Compound, Symmetry, Functional, Result, measured
LaSiZn, "P-6m2, no. 187", r2SCAN meta-GGA, density 5.69 g/cc; energy relative to the most stable decomposition products -34 meV/atom; cohesive energy E_c 4.08 eV atom⁻¹; electronic density of states at the Fermi level N(E_F) 0.61 per eV per atom, -
B4Sc3Se, "R-3m, no. 166", DFT (PBEsol), density 4.47 g/cc; energy relative to the most stable decomposition products 102 meV/atom; electronic density of states at the Fermi level N(E_F) 0.38 per eV per atom, -
As8Se3Si6, "P3m1, no. 156", r2SCAN+D4, density 4.06 g/cc; energy relative to the most stable decomposition products 103 meV/atom, -
Mo2N, I41/amd, r2SCAN meta-GGA, density 9.53 g/cc; energy relative to the most stable decomposition products 44 meV/atom; cohesive energy E_c 5.67 eV atom⁻¹; electronic density of states at the Fermi level N(E_F) 0.68 per eV per atom, "density 9.3 g/cm³ (β, tetragonal)"
Ac2S2Sb3, "Cmcm, no. 63", r2SCAN meta-GGA, density 7.07 g/cc; energy relative to the most stable decomposition products 106 meV/atom; cohesive energy E_c 4.42 eV atom⁻¹; electronic density of states at the Fermi level N(E_F) 0.20 per eV per atom, -
F3MoO, "Imm2, no. 44", r2SCAN+U+rVV10, density 4.46 g/cc; energy relative to the most stable decomposition products 44 meV/atom, -
WOCl2, Immm, r2SCAN+U+rVV10, density 5.66 g/cc; energy relative to the most stable decomposition products 74 meV/atom; electronic density of states at the Fermi level N(E_F) 0.10 per eV per atom, WOCl2 (monoclinic): density 5.92 g/cm³
Ga2NiO4, "Imma, no. 74", r2SCAN+U+rVV10, density 6.21 g/cc; energy relative to the most stable decomposition products 6 meV/atom, -
AsGaO4, "I41md, no. 109", r2SCAN meta-GGA, density 6.05 g/cc; energy relative to the most stable decomposition products 54 meV/atom; cohesive energy E_c 4.44 eV atom⁻¹, "AsGaO4 (hexagonal, P3121): density 4.2 g/cm³"
H2N5NbZr5, "P3m1, no. 156", r2SCAN meta-GGA, density 7.08 g/cc; cohesive energy E_c 6.35 eV atom⁻¹; electronic density of states at the Fermi level N(E_F) 0.275 per eV per atom, -
MoSc2Tc3, "P63/mmc, no. 194", DFT-LDA, density 8.12 g/cc; energy relative to the most stable decomposition products -7 meV/atom; electronic density of states at the Fermi level N(E_F) 0.80 per eV per atom, -
Ag2S4SnZn, "Pm, no. 6", r2SCAN+rVV10, density 5.35 g/cc; energy relative to the most stable decomposition products 76 meV/atom; cohesive energy E_c 3.39 eV atom⁻¹, "Ag2S4SnZn (pirquitasite, I-4): density 4.822 g/cm³ (X-ray density, natural mineral)"